Computed values

Compound & Space group & Functional & Hole effective mass (harmonic mean over directions) [m0] \\
\hline
Cs2SnCl3I3 & R3m & PBEsol & 0.586 \\